## ordered Al0.625Ga0.375N in C222, under uniaxial strain of +0.75% in the [100] direction
DFT (PBEsol) results
remark: doubtful
mh* (harmonic average over directions): 0.793 m_0

## SrHfO3 in Cmcm, +2% uniaxial strain along [100], other dimensions held
r2SCAN meta-GGA results
mh* (harmonic average over directions): 2.422 m_0
energy difference ΔE with respect to the unstrained lattice: 2.529 meV per atom
uniaxial normal stress (compression negative): 2.134 GPa